rubidium copper oxide (Rb3Cu5O4) in P21/c
functional: r2SCAN+U
volume: 20.7 Å³ per atom

indium protactinium nitride (InPa3N6) in Ia-3
functional: r2SCANh
net magnetic moment: 0.00 μB per atom

Cu6HfTaTe7I in R3m, temperature: 300, bands: hse06, carriers: electrons, doping: 19
functional: derived from AMSET without the carriers' screening of phonons (r2SCAN's bands fitted to HSE06's, with spin-orbit coupling), and from the phonons' Boltzmann equation (r2SCAN+rVV10)
peak figure of merit with electrons at 300 K for the calculated lattice: 0.30

U-Nb-Mo-Tc compound U8NbMo2Tc in Pmmm
functional: r2SCAN+rVV10
shear modulus: 90 GPa
Young's modulus: 233 GPa

bismuth copper sulfide (BiCu3S4) in Pmn21
functional: r2SCAN
spin polarisation of the current, negative for the minority spin: 0.00 %
lowest plasma frequency of any direction: 1.90 eV
highest plasma frequency of any direction: 2.55 eV
resistivity times mean free path: 25.5 10⁻¹⁶ Ω m²
resistivity times mean free path, along the best axis: 18.7 10⁻¹⁶ Ω m²
resistivity times mean free path, along the worst axis: 31.4 10⁻¹⁶ Ω m²

rubidium silver vanadium selenide (Rb2AgVSe4) in Ibam
functional: the Bethe-Salpeter equation (on r2SCAN's bands)
binding energy of the lowest singlet exciton by the Bethe-Salpeter equation: 0.682 eV
separation of the lowest singlet from the first that isn't dark: 297 meV
height of the lowest singlet exciton above the lowest triplet: 133.5 meV

Li2PdSn in F-43m, spin-orbit: if heavy
functional: the bands' velocities (r2SCAN, with PBEsol's spin-orbit correction)
plasma energy in r2SCAN, with any correction for spin-orbit coupling: 7.27 eV

lanthanum titanium nitride (LaTiN2) in P4/nmm
functional: r2SCAN+rVV10
width of the clear window above the lowest plasmon: 0.00 eV
width of the hyperbolic range of photon energy: 0.00 eV
chroma C*: 36
lightness L*: 54
redness a*: 35
yellowness b*: 4

magnesium nickel oxide (MgNiO2) in Fd-3m, temperature: 300
functional: r2SCAN+U
remark: without scattering by spins
lattice thermal conductivity in its best direction at 300 K by the Boltzmann equation in r2SCAN+U: 24.84 W/(m K)
mean lattice thermal conductivity with one isotope of each element at 300 K by the Boltzmann equation in r2SCAN+U: 25.76 W/(m K)
lattice thermal conductivity along a at 300 K by the Boltzmann equation in r2SCAN+U: 24.84 W/(m K)
lattice thermal conductivity along b at 300 K by the Boltzmann equation in r2SCAN+U: 24.84 W/(m K)
lattice thermal conductivity along c at 300 K by the Boltzmann equation in r2SCAN+U: 24.84 W/(m K)

CaY3O2N2 in R-3m
functional: r2SCAN
bulk modulus: 149 GPa

zinc tantalum oxide (Zn4Ta2O9) in P-3c1
functional: r2SCAN, Reuss's bound at 300 K
Reuss bulk modulus at 300 K by r2SCAN: 167.7 GPa

Pb2HfTiO6 in P21/c, gap: HSE06, wavelength: 532, thickness: 500
functional: r2SCAN with independent particles and HSE06's gap, at 532 nm
refractive index at 532 nm, if that lies below the direct gap: 2.53
birefringence at 532 nm, if that lies below the direct gap: 0.042

ZnGa2GeN4 in I-42m, temperature: 300, grain: 20
functional: r2SCAN
lattice thermal conductivity along c at 300 K by the Boltzmann equation in r2SCAN: 91.95 W/(m K)

yttrium zirconium oxide (Y3ZrO6) in R-3, (10-11) slab
functional: r2SCAN
remark: may be polar
surface energy: 1.16 J/m²

Ba2CdTaO6 in Fm-3m
functional: r2SCAN
energy above competing phases: 80 meV/atom
states at Fermi level: 0.51 per eV per atom

K4Zn2Sn12Ge9 in P42/mmc, (110) surface
functional: r2SCAN
surface energy: 0.66 J/m²

Ca-Tl-Pb compound Ca4TlPb3 in I4/mmm
functional: r2SCAN
width of the hyperbolic range of photon energy: 0.00 eV
chroma C*: 23
lightness L*: 83
redness a*: 2
yellowness b*: 23
least plasma energy over polarisations: 3.76 eV

Sr3Pb2Ti6SnO18 in P3m1
functional: r2SCAN
remark: with spin-orbit coupling
energy above competing phases: 47 meV/atom

cesium dysprosium cadmium telluride (CsDyCdTe3) in Cmcm
functional: r2SCAN+rVV10
bulk modulus: 22 GPa

zirconium silicide (Zr2Si) in I4/mcm
functional: r2SCAN
formation energy: -0.83 eV per atom
experiment: formation enthalpy = -210 kJ/mol (298 K)

sodium lithium tantalum oxide (NaLiTa2O4) in P-3m1
functional: r2SCAN
volume: 10.1 Å³ per atom

K5CuO4 in P-1, (10-4) surface
functional: r2SCAN+U
remark: perhaps lowered by a distortion
surface energy: 0.35 J/m²

silver tantalum sulfide (AgTaS3) in Cmcm, temperature: 300
functional: Boltzmann equation in PET-MAD, on a structure that the potential relaxed and DFT didn't
mean lattice thermal conductivity at 300 K by the Boltzmann equation in a learned potential: 5.68 W/(m K)
lattice thermal conductivity in its best direction at 300 K by the Boltzmann equation in a learned potential: 7.94 W/(m K)
lattice thermal conductivity in its worst direction at 300 K by the Boltzmann equation in a learned potential: 1.72 W/(m K)
ratio of the best direction's lattice thermal conductivity to the worst's at 300 K by the Boltzmann equation in a learned potential: 4.61
mean lattice thermal conductivity with one isotope of each element at 300 K by the Boltzmann equation in a learned potential: 5.74 W/(m K)
mean width of the phonons, as a share of their frequency, at 300 K by the Boltzmann equation in a learned potential: 2.27 %

bismuth arsenide (BiAs) in Fm-3m
functional: r2SCAN+rVV10
plasma frequency along a: 1.04 eV
plasma frequency along b: 1.04 eV
plasma frequency along c: 1.04 eV
highest plasma frequency of any direction: 1.04 eV